First-principles data

crystal & symmetry & functional & result \\
\hline
Ge4SiSe6 & Cc & r2SCAN+rVV10 & electron density-of-states effective mass 4.7 m_0; effective density of states in the conduction band at 300 K 2.6e+20 per cm³; energy separation to the next conduction band 0.00 eV; mh* 0.85 m_0; density of states effective mass of holes 2.2 m_0; hole effective density of states (Nv) at 300 K 8.4e+19 per cm³ \\
YbMnF6 & P-1 & r2SCAN+U & electron density-of-states effective mass 16 m_0; effective density of states in the conduction band at 300 K 1.6e+21 per cm³; spacing of the two lowest conduction bands in the spin channel of the CBM 0.63 eV; absolute energy difference between the majority- and minority-spin conduction band edges 2.93 eV; mh* 2.8 m_0; density of states effective mass of holes 2.0 m_0 \\
Ba2YCo2F11 & P32 & r2SCAN+U & electron density-of-states effective mass 27 m_0; effective density of states in the conduction band at 300 K 3.6e+21 per cm³; spacing of the two lowest conduction bands in the spin channel of the CBM 0.00 eV; absolute energy difference between the majority- and minority-spin conduction band edges 0.16 eV; density of states effective mass of holes 24 m_0; hole effective density of states (Nv) at 300 K 3e+21 per cm³ \\
Cs4Ac3BiS8 & R-3m & r2SCAN+rVV10 & electron density-of-states effective mass 0.99 m_0; effective density of states in the conduction band at 300 K 2.5e+19 per cm³; energy separation to the next conduction band 0.00 eV; mh* 1.6 m_0; density of states effective mass of holes 4.9 m_0; hole effective density of states (Nv) at 300 K 2.7e+20 per cm³ \\